According to HSE06 on r2SCAN+rVV10 geometries, a slab model of the orthorhombic Pca21 ZrO<sub>2</sub> (010) surface (free-standing, 2 cation layers) (polarization along c, H<sub>2</sub>O adsorbed on both sides, 2 per side per 27 Å² surface cell) (remark: not checked against measurements; sensitive to the arrangement of H; the k-mesh can miss a band edge) has an electron affinity (from the bulk band edge, mean of both faces) of 2.30 eV. According to r²SCAN, Si substituting for Sc at the Σ3 (112)[1-10] symmetric tilt grain boundary in L1_2 Al<sub>3</sub>Sc (Sc-site substitution, d = 0.3 Å from the GB plane, GB area per solute 1.64 nm²) (remark: not checked against measurements; the solute relaxes over 1 Å off that site) has a segregation energy from a substitutional site in bulk Al3Sc (negative if bound) of -1.85 eV. At the rev-vdW-DF2 level, an ordered monolayer of the thiol C12H10S (R-SH → RS* + ½ H2, R = biphenyl-4-yl) on clean copper (111) surface (surface density 5.21 molecules per nm², 2 in each cell) (remark: this kind of calculation missed its lab check; without the metal adatoms that real thiolates bind; such changes were mostly too negative) shows a change in work function on coating of -1.62 eV. According to r2SCAN molecular dynamics, one impact of a neutral 25 eV Ar atom on (2×1)-reconstructed silicon (100) surface with one hydrogen atom bonded to each dimer atom (incident along the normal, aimed at a point 0.1 Å from the middle of the widest gap between the top atoms, on a line that passes 1.91 Å from Si 1.2 Å below the top and 0.15 Å from Si 2.5 Å below the top, slab at 0 K, depths below the host's highest atom, negative above it) (remark: one trajectory, not a mean) has a kinetic energy of the projectile (at 1.2 fs) of 25.02 eV, a kinetic energy of the projectile (at 7.1 fs) of 24.97 eV, a kinetic energy of the projectile (at 13 fs) of 24.83 eV, a kinetic energy of the projectile (at 19 fs) of 24.28 eV, a kinetic energy of the projectile (at 25.1 fs) of 22.22 eV and a kinetic energy of the projectile (at 31.6 fs) of 16.84 eV. According to scalar-relativistic r2SCAN, an isolated pair of neutral O and Rh atoms (lowest electronic state found, positive if the Rh end is positive) has a dipole moment (1 Å apart) of -3.30 D, a dipole moment (1.1 Å apart) of -1.63 D, a dipole moment (1.2 Å apart) of -0.84 D, a dipole moment (1.3 Å apart) of 0.07 D, a dipole moment (1.4 Å apart) of 0.97 D and a dipole moment (1.5 Å apart) of 1.82 D. At the ωB97X-D3(BJ) level, gaseous TaCl4(NH2) (name: amidotetrachlorotantalum) shows a zero-point energy of 0.862 eV, a lowest harmonic wavenumber of 75 cm-1 and a highest harmonic wavenumber of 3705 cm-1. According to r2SCAN-D4//ωB97X-D3(BJ), gaseous CrO2F2 (name: difluorodioxochromium) (remark: not checked against measurements; the double hybrid and the other functionals disagree) has a vertical ionization energy of 12.61 eV, an adiabatic ionization energy of 12.18 eV, a vertical electron affinity of 2.39 eV, an adiabatic electron affinity of 3.15 eV and an anion vertical detachment energy of 3.56 eV. According to rev-vdW-DF2, Si substitutional at the Se site of freestanding single-layer 2H-MoSe<sub>2</sub> has a most stable charge with Fermi level in mid gap of 0.00 e.